DFT results

compound & case & functional & remark & result \\
\hline
underdense amorphous InGaZnO₄ of density 5.53 g/cm³ & O atom (neighbours In at 2.09 Å (which has 5 O), In at 2.14 Å (4 O), In at 2.21 Å (5 O), In at 2.21 Å (6 O)), undefected host, quenched structure no. 7, broadening width 1 eV, energies corrected to reproduce the experimental peak in ZnO & LAK with a full core hole on r²SCAN geometries & such values missed their lab check; a learned potential made the glass & onset of the O K-edge absorption (where the cross-section reaches 0.25 Mb) 531.82 eV; centroid of the O K-edge absorption (over 528 to 548 eV) 538.29 eV; peak energy of the O K-edge absorption (1st of 3 peaks) 534.0 eV; peak energy of the O K-edge absorption (2nd of 3 peaks) 537.1 eV; peak energy of the O K-edge absorption (3rd of 3 peaks) 540.7 eV \\
amorphous indium gallium zinc oxide with an atomic ratio of In:Ga:Zn = 1:1:2 & O atom (of those within 4 Å) whose 1s level changes most at an O vacancy (charge 0) & LAK with a full core hole on r²SCAN geometries & such values missed their lab check; a learned potential made the glass; some sites may ionize in a larger cell; some sites aren't minima in HSE06; some sites include a lasting rearrangement of the glass & onset of the O K-edge absorption (where the cross-section reaches 0.25 Mb, with 1 eV broadening, calibrated to ZnO's measured peak, mean over the 3 sites where it's bonded to 1 In, 1 Ga and 1 Zn) 531.67 eV; onset of the O K-edge absorption (where the cross-section reaches 0.25 Mb, with 1 eV broadening, calibrated to ZnO's measured peak, mean over the 7 sites where it's bonded to 1 In, 1 Ga and 2 Zn) 531.93 eV; onset of the O K-edge absorption (where the cross-section reaches 0.25 Mb, with 1 eV broadening, calibrated to ZnO's measured peak, mean over the 3 sites where it's bonded to 1 In and 3 Zn) 531.82 eV; centroid of the O K-edge absorption (over 528 to 548 eV, with 1 eV broadening, calibrated to ZnO's measured peak, mean over 32 sites) 538.47 eV; centroid of the O K-edge absorption (over 528 to 548 eV, with 1 eV broadening, calibrated to ZnO's measured peak, lowest of 32 sites) 537.89 eV; centroid of the O K-edge absorption (over 528 to 548 eV, with 1 eV broadening, calibrated to ZnO's measured peak, highest of 32 sites) 538.92 eV \\
amorphous indium gallium zinc oxide with an atomic ratio of In:Ga:Zn = 3:2:1 & O atom (neighbours In at 2.07 Å (which has 5 O), In at 2.10 Å (4 O), In at 2.13 Å (5 O)), undefected host, quenched structure no. 2, broadening width 1 eV, energies corrected to reproduce the experimental peak in ZnO & r²SCAN with a full core hole & such values missed their lab check; a learned potential made the glass & onset of the O K-edge absorption (where the cross-section reaches 0.25 Mb) 531.50 eV; centroid of the O K-edge absorption (over 528 to 548 eV) 538.20 eV; peak energy of the O K-edge absorption (1st of 2 peaks) 532.8 eV; peak energy of the O K-edge absorption (2nd of 2 peaks) 537.5 eV \\
indium zinc oxide (amorphous, 2 In per 1 Zn) & hydroxyl's O at interstitial H (charge +1) & LAK with a full core hole on r²SCAN geometries & such values missed their lab check; a learned potential made the glass; some sites aren't minima in HSE06; some sites include a lasting rearrangement of the glass & onset of the O K-edge absorption (where the cross-section reaches 0.25 Mb, with 1 eV broadening, calibrated to ZnO's measured peak, mean over the 10 sites where it's bonded to 3 In) 533.44 eV; onset of the O K-edge absorption (where the cross-section reaches 0.25 Mb, with 1 eV broadening, calibrated to ZnO's measured peak, mean over the 3 sites where it's bonded to 1 In and 1 Zn) 532.89 eV; onset of the O K-edge absorption (where the cross-section reaches 0.25 Mb, with 1 eV broadening, calibrated to ZnO's measured peak, mean over the 4 sites where it's bonded to 1 In and 2 Zn) 533.43 eV; centroid of the O K-edge absorption (over 528 to 548 eV, with 1 eV broadening, calibrated to ZnO's measured peak, mean over 32 sites) 539.26 eV; centroid of the O K-edge absorption (over 528 to 548 eV, with 1 eV broadening, calibrated to ZnO's measured peak, lowest of 32 sites) 538.78 eV; centroid of the O K-edge absorption (over 528 to 548 eV, with 1 eV broadening, calibrated to ZnO's measured peak, highest of 32 sites) 539.69 eV \\
indium gallium oxide (amorphous, 1 In per 5 Ga) & O atom (neighbours Ga at 1.89 Å (which has 4 O), Ga at 1.95 Å (5 O), Ga at 2.13 Å (5 O), In at 2.64 Å (6 O); 1.8 Å from the defect) at an O vacancy (charge +2; the missing O was bonded to 3 Ga; nearest metals Ga at 1.9 Å, Ga at 1.9 Å, Ga at 2.0 Å, Ga at 3.5 Å and Ga at 3.6 Å), 1 eV smearing, energy calibration from the experimental ZnO peak position & r²SCAN with a full core hole & such values missed their lab check; a learned potential made the glass & onset of the O K-edge absorption (where the cross-section reaches 0.25 Mb) 532.45 eV; centroid of the O K-edge absorption (over 528 to 548 eV) 538.31 eV; peak energy of the O K-edge absorption (1st of 3 peaks) 534.2 eV; peak energy of the O K-edge absorption (2nd of 3 peaks) 538.9 eV; peak energy of the O K-edge absorption (3rd of 3 peaks) 546.8 eV \\
amorphous In-Ga-Zn oxide (In:Ga:Zn = 2:1:3) & O atom (neighbours Ga at 1.91 Å (which has 4 O), Zn at 2.00 Å (4 O), Zn at 2.11 Å (4 O), In at 2.17 Å (4 O)), defect-free, quenched sample 3, 1 eV broadening, energy scale calibrated to ZnO's measured peak & r²SCAN with half a core hole & such values missed their lab check; a learned potential made the glass & onset of the O K-edge absorption (where the cross-section reaches 0.25 Mb) 531.91 eV; centroid of the O K-edge absorption (over 528 to 548 eV) 538.74 eV; peak energy of the O K-edge absorption (1st of 4 peaks) 535.1 eV; peak energy of the O K-edge absorption (2nd of 4 peaks) 537.1 eV; peak energy of the O K-edge absorption (3rd of 4 peaks) 539.6 eV; peak energy of the O K-edge absorption (4th of 4 peaks) 546.5 eV \\
gallium zinc oxide (amorphous, 1 Ga per 1 Zn) & O atom (of a hydroxyl; neighbours Ga at 1.87 Å (which has 4 O), Zn at 2.00 Å (4 O); H at 0.966 Å; 0.97 Å from the defect) at interstitial H (charge +1; as a hydroxyl; nearest metals Ga at 2.4 Å, Zn at 2.6 Å, Ga at 3.2 Å, Zn at 3.4 Å and Zn at 3.6 Å), 1 eV smearing, energy calibration from the experimental ZnO peak position & r²SCAN with half a core hole & such values missed their lab check; a learned potential made the glass; includes a lasting rearrangement of the glass & onset of the O K-edge absorption (where the cross-section reaches 0.25 Mb) 534.49 eV; centroid of the O K-edge absorption (over 528 to 548 eV) 540.05 eV; peak energy of the O K-edge absorption (1st of 3 peaks) 536.8 eV; peak energy of the O K-edge absorption (2nd of 3 peaks) 538.5 eV; peak energy of the O K-edge absorption (3rd of 3 peaks) 546.7 eV \\
gallium zinc oxide (amorphous, 5 Ga per 1 Zn) & O atom (neighbours Ga at 1.88 Å (which has 4 O), Ga at 1.89 Å (4 O), Ga at 1.91 Å (4 O)), undefected host, quenched structure no. 5, broadening width 1 eV, energies corrected to reproduce the experimental peak in ZnO & LAK with a full core hole on r²SCAN geometries & such values missed their lab check; a learned potential made the glass & onset of the O K-edge absorption (where the cross-section reaches 0.25 Mb) 533.22 eV; centroid of the O K-edge absorption (over 528 to 548 eV) 538.50 eV; peak energy of the O K-edge absorption (1st of 3 peaks) 535.2 eV; peak energy of the O K-edge absorption (2nd of 3 peaks) 538.3 eV; peak energy of the O K-edge absorption (3rd of 3 peaks) 545.3 eV \\
indium gallium oxide (amorphous, 1 In per 2 Ga) & O atom (neighbours Ga at 1.84 Å (which has 4 O), Ga at 1.84 Å (4 O), In at 2.14 Å (7 O)), undefected host, quenched structure no. 3, broadening width 1 eV, energies corrected to reproduce the experimental peak in ZnO & r²SCAN with a full core hole & such values missed their lab check; a learned potential made the glass & onset of the O K-edge absorption (where the cross-section reaches 0.25 Mb) 532.78 eV; centroid of the O K-edge absorption (over 528 to 548 eV) 538.83 eV; peak energy of the O K-edge absorption (1st of 3 peaks) 534.2 eV; peak energy of the O K-edge absorption (2nd of 3 peaks) 538.3 eV; peak energy of the O K-edge absorption (3rd of 3 peaks) 544.4 eV \\
amorphous In₂O₃ (a-In₂O₃) & O atom (neighbours In at 2.09 Å (which has 5 O), In at 2.18 Å (6 O), In at 2.22 Å (6 O), In at 2.27 Å (6 O)), undefected host, quenched structure no. 7, broadening width 1 eV, energies corrected to reproduce the experimental peak in ZnO & LAK with a full core hole on r²SCAN geometries & such values missed their lab check; a learned potential made the glass & onset of the O K-edge absorption (where the cross-section reaches 0.25 Mb) 531.73 eV; centroid of the O K-edge absorption (over 528 to 548 eV) 537.86 eV; peak energy of the O K-edge absorption (1st of 3 peaks) 533.4 eV; peak energy of the O K-edge absorption (2nd of 3 peaks) 536.9 eV; peak energy of the O K-edge absorption (3rd of 3 peaks) 538.5 eV \\
amorphous Ga-Zn oxide (Ga:Zn = 1:5) & O atom (neighbours Ga at 1.93 Å (which has 4 O), Zn at 1.99 Å (4 O), Zn at 2.06 Å (5 O), Zn at 2.16 Å (4 O)), defect-free, quenched sample 6, 1 eV broadening, energy scale calibrated to ZnO's measured peak & LAK with a full core hole on r²SCAN geometries & such values missed their lab check; a learned potential made the glass & onset of the O K-edge absorption (where the cross-section reaches 0.25 Mb) 532.34 eV; centroid of the O K-edge absorption (over 528 to 548 eV) 538.35 eV; peak energy of the O K-edge absorption (the only peak) 534.4 eV \\
indium gallium oxide (amorphous, 3 In per 1 Ga) & O atom (neighbours Ga at 1.93 Å (which has 4 O), In at 2.13 Å (5 O), In at 2.27 Å (6 O), In at 2.29 Å (6 O)), undefected host, quenched structure no. 5, broadening width 1 eV, energies corrected to reproduce the experimental peak in ZnO & r²SCAN with half a core hole & such values missed their lab check; a learned potential made the glass & onset of the O K-edge absorption (where the cross-section reaches 0.25 Mb) 531.96 eV; centroid of the O K-edge absorption (over 528 to 548 eV) 538.49 eV; peak energy of the O K-edge absorption (1st of 2 peaks) 533.9 eV; peak energy of the O K-edge absorption (2nd of 2 peaks) 538.4 eV \\